| Formula | Space group | System | Method | Remark | Result |
|---|---|---|---|---|---|
| beta-Ga2O3 | - | Ca_Ga-In_Ga associate, charge +1, spin 1, on the Ga site with 6 O at a mean 2.00 Å and the Ga site with 6 O at a mean 2.00 Å, about C1 symmetry, nucleus: Ca with 6 O at 2.13 to 2.32 Å, part of the defect, 2.32 Å from the atom with the most spin | HSE | the isotropic part lacks core polarization | isotropic hyperfine coupling constant a_iso of ⁴³Ca 2.29 MHz; anisotropic ⁴³Ca hyperfine constant b (A∥ = a + 2b) -0.28 MHz |
| amorphous Ga-Zn oxide (Ga:Zn = 2:1) | - | O atom (neighbours Ga at 1.84 Å (which has 4 O), Ga at 1.86 Å (4 O), Zn at 1.96 Å (4 O)), defect-free, quenched sample 5, 1 eV broadening, energy scale calibrated to ZnO's measured peak | LAK with a full core hole on r2SCAN geometries | such values missed their lab check; a learned potential made the glass | O K-edge absorption onset at a cross section of 0.25 Mb 532.72 eV; centre of gravity of the oxygen K-edge X-ray absorption spectrum over 528–548 eV 538.62 eV; O K-edge XAS peak position (1st of 2 peaks) 534.9 eV; O K-edge XAS peak position (peak 2 of 2) 537.4 eV |
| cyclo[CH(SiI)CHCHCHCH]* + * → cyclo[CH(Si)CHCHCHCH]* + I* on CoSi2(110) (Co/Si-terminated) | - | - | RPBE//rev-vdW-DF2 | not checked against measurements | reaction energy at infinite separation of the adsorbed species -0.62 eV |
| diamond cubic Si | - | B_i defect, charge -1 | GGA-PBEsol | rough, as its electronic state depends on the k-points; sensitive to a small gap between the defect's levels | on-site force constant of B along the softest direction 7.0 eV/Å²; on-site force constant of B along the intermediate principal axis 10.7 eV/Å²; on-site force constant of B along the stiffest direction 21.9 eV/Å² |
| initially bare Ru(10-10), after adsorbing 26.2 F per nm² | - | removal of one surface atom as RuF5(g), 0.92 nm² cell | r2SCAN+rVV10 | not checked against measurements; a rebuilt layer, which a real surface needn't reach; an upper bound; its electronic state is in doubt | E_removal (easiest site found, any ligands from the surface) 2.93 eV |
| single F atom on free-standing nanoporous graphene (one hexagon of six C atoms removed, 6 pore-edge atoms substituted by O) | - | where it lands | HSE06-D3(BJ) on r2SCAN+rVV10 geometries | - | total spin moment Ms 1 Bohr magnetons |
| amorphous Si3N4 with 4.3 NH2 and 4.3 NH per nm² | - | etch step (*N)2SiF2 + HF(g) + HF(g) → (*N)SiF3 + *NH + HF(g) (HF breaking the Si-N back bond, with a second HF as the proton's relay; once the site has reacted with 1 HF), at the Si that starts bonded to F at 1.59, F at 1.60, N at 1.71 and N at 1.73 Å, whose 1.71 Å bond breaks, 1.16 nm² cell | HSE06-D3(BJ)//r2SCAN+rVV10 | not checked against measurements; its edge-sharing tetrahedra may be unusually reactive; one patch of a glass that a learned potential made; one site of one small amorphous model; the surface is metastable, as it has a lower form | E_rxn (non-interacting products minus non-interacting reactants) -0.96 eV; reaction energy from separated reactants to adsorbed products -1.38 eV |
| the aqueous cleavage of the Si-Si bond of Si(OSiH3)2(SiH3)-SiH3 (a cluster model of silicon under its native oxide) by F⁻ | - | 3 further explicit waters, etchant at 1 mol/L, associative path | ωB97M-V/SMD//B3LYP-D4 | this method missed its lab check; the change with temperature is unreliable; B3LYP-D4 and ωB97M-V disagree, so the saddle may be misplaced | Gibbs energy of activation at 80 °C taken as the largest increase from the reactants or any preceding minimum 67.1 kJ/mol; log10 k (Eyring, per bond, k in s⁻¹, 80 °C, 1 M etchant) 2.9 |
| Si0.5Ge0.5(100):OH,H with OH at the Si and H at the Ge of each dimer, alternating sides of the row | - | recoil ejection of H from the surface, kick along the outward normal to the H atom, which has 1 H-Ge bond to the surface and lies 0.64 Å below the highest atom, 1.22 nm² cell at 0 K | r2SCAN+rVV10 on r2SCAN geometries | not checked against measurements | unrelaxed removal energy of neutral H (all atoms fixed) 3.17 eV |
| acid–base equilibrium [Pd(C2H8N2)(H2O)2]²⁺ ⇌ H⁺ + [Pd(C2H8N2)(OH)(H2O)]⁺ in aqueous medium | - | ligand, in any protonation state: ethylenediamine | r2SCAN-D4/SMD//B3LYP-D4 with no outer waters and a literature proton hydration energy | the same calculation in ωB97M-V/SMD missed its lab check; the method's mean absolute error on like measurements is 4.0 log units | pKa (25 °C) 3.3 |
| zero-bias MIM junction of FE ZrO2(111) (Pca2_1) with Ru(0001) on both sides | - | 6 cation planes thick, hcp Ru strained to fit the film, abrupt single-domain model, polarization counted from cubic fluorite, with 1/2 O added and 1/2 H added for each outermost cation at its top interface, polarized away from the top interface | RPBE on r2SCAN+rVV10 geometries | the same calculation in HSE06 missed its lab check | conduction-band offset from the electrode Fermi level (P away from the interface) 1.74 eV; conduction-band offset from the electrode Fermi level (P toward the interface) 1.69 eV; φBp at the interface where P points from the electrode into the film 2.18 eV; hole injection barrier at the electrode to which the polarization points 2.23 eV |
| Σ5 (210)[001] symmetric tilt GB in CsCl-type RuAl with P on Al sites | - | 2.51 solute atoms per nm² | PBEsol + Landauer transport | the same calculation in r2SCAN missed its lab check on pure metals' clean boundaries; may not be converged | change in specific resistance relative to the clean grain boundary 0.45 fΩ m²; specific resistance (resistance × area) 2.15 fΩ m²; 1 − T̄ (T̄ = mean electron transmission probability) 74.3 %; conductance per area from the Landauer formula 0.3450 ×10¹⁵ S/m² |
| wurtzite GaN | #186 | Mn_Ga-Sc_Ga associate, charge +1, spin 3/2, about Cs symmetry, nucleus: N with 1 Mn at 1.96 Å and 3 Ga at 1.97 to 1.98 Å, 1.96 Å from the atom with the most spin | r2SCAN on HSE06 geometries | - | quadrupolar coupling constant CQ for nitrogen-14 -1.37 MHz; net spin within the atom's Voronoi cell 0.096 electrons |
| amorphous gallium zinc oxide with an atomic Ga:Zn ratio of 1:2 | - | O atom (bonded to 1 Ga and 2 Zn; 1.52 Å from the defect) at interstitial H (charge +1; as a hydroxyl; nearest metals Ga at 2.2 Å, Ga at 2.4 Å, Zn at 2.5 Å, Zn at 2.7 Å and Zn at 2.9 Å) | r²SCAN | such values missed their lab check; a learned potential made the glass | C_Q(¹⁷O) -3.86 MHz; asymmetry ηQ of the quadrupole coupling tensor 0.24 |
| gaseous TeH(NiPr2) | - | name: (diisopropylamido)hydridotellurium | binary-encounter-Bethe (BEB) theory on Hartree-Fock orbitals with an ωB97M-V threshold | not checked against measurements | total electron-impact ionization cross section at 70 eV 23.7 Å²; total electron-impact ionization cross section at 100 eV 22.8 Å²; total electron-impact ionization cross section at 200 eV 17.7 Å²; total electron-impact ionization cross section at 500 eV 10.2 Å²; total electron-impact ionization cross section at 1000 eV 6.15 Å² |
| monoclinic ZrO2 | #14 | Al_Zr-Si_Zr associate, charge 0, spin 1/2, about C1 symmetry, nucleus: Si with 4 O at 1.64 to 1.66 Å, part of the defect, 2.89 Å from the atom with the most spin | HSE | a lower, rearranged state exists | net spin within the atom's Voronoi cell -0.005 electrons; s-projected spin magnetization within the atom's PAW sphere -0.002 electrons; net p-electron spin within the atom's projector augmented-wave sphere -0.004 electrons; d contribution to the site's PAW-sphere spin magnetisation 0.001 electrons |
| hydroxylated anatase TiO2(001) at a terminal OH coverage of 4.7 nm⁻² | - | F atom (bonded to Cl, and to Ti of the surface) of intact adsorbed ClF3, coverage 0.78 per nm² | r2SCAN ΔSCF on r2SCAN+rVV10 geometries | not checked against measurements; the real surface's full reconstruction is left out; partly dissociated, with a bond stretched by over 18%; less sure, as electrons probably drifted into a level that the hole pulls down | F 1s CLS relative to gas-phase ClF3 (F bonded to Cl, averaged over 3 atoms) -1.59 eV; final-state component of the F 1s core-level shift (CLS) vs. F bonded to Cl in gas-phase ClF3, mean of 3 such atoms -2.69 eV |
| Al_Mo+V_S defect complex in free-standing 2H-MoS2 single layer | - | - | HSE | a lower bound, as the guest's own compounds aren't counted; not checked against measurements | formation energy of the neutral defect under Mo-rich conditions, with μ_Al referenced to fcc Al 3.43 eV; formation energy of the neutral defect under S-rich conditions, with μ_Al referenced to fcc Al 1.97 eV |
| H-occupied O vacancy in amorphous In-Y oxide with In:Y = 5:1 | - | charge +1, with H bonded to In at 2.06 Å, In at 2.07 Å, Y at 2.36 Å, and 2.54 Å from the nearest O | r²SCAN | a learned potential made the glass; this method's wavenumbers just missed their lab check | ω_max of H (harmonic) 1113 1/cm; Bader net charge on hydrogen -0.55 e |
| gas-phase reaction of RhH(PF3)3 with H2 giving the oxidative-addition product RhH3(PF3)3 | - | - | ωB97X-D3(BJ) | - | molar reaction entropy ΔrS at T = 298 K and p = 1 bar -129.3 J/(mol K); zero-point energy difference (products minus reactants) 17.9 kJ/mol |
| zinc-blende GaP | #216 | Rh_Ga defect | r2SCAN with HSE06 band edges | less sure for a partly filled d or f shell; a charge may not be stable | transition level ε(+/2+) measured from the VBM 0.07 eV; transition level ε(+/2+) measured down from the CBM 2.19 eV |
| amorphous InGaZnO4 generated with a cooling rate of 270 K/ps | - | In atom (with a share of the trapped electrons; neighbours O at 2.15, 2.22 and 2.33 Å; nearest metal Zn at 3.01 Å; 2.03 Å from the defect) at an O vacancy with one H 4.0 Å away (charge -1; as H on metal; the missing O was bonded to 2 In and 1 Ga; the metals nearest to the vacant site are Zn at 1.7 Å, In at 2.0 Å, In at 2.5 Å, Zn at 3.0 Å and Ga at 3.5 Å) | LAK ΔSCF on r2SCAN geometries | not checked against measurements; a learned potential made the glass; it may ionize in a larger cell; metals trap two of the electrons, and in HSE06 such forms are almost never as stable as charge +1; without the cell's charged background, about 0.2 eV higher per unit of positive charge | indium 3d core-level binding energy minus its mean value in the film without defects -1.00 eV |
| bilayer of GaSe-type Ga2SSe (Se-Ga-Ga-S from the bottom) on SnS2 in AbC BaaB stacking | - | sites lettered from the bottom, anions in capitals, strained to a common lattice | optB86b-vdW | not checked against measurements | calculated bandgap energy 0.6 eV |
| aminated m-HfO2(001) carrying 3.8 μ2-NH2 and 3.8 μ2-OH per nm² | - | band of the N-H stretch of NH bonded to two Hf and Mo (one mode per cell) at the reacting site after the step N-H* + MoO2Cl2 → N-MoO2Cl* + HCl, 1.1 nm² cell | GGA-PBEsol | such values missed their lab check in r2SCAN+rVV10; the product may have lower forms | band position (harmonic approximation) 3401 1/cm |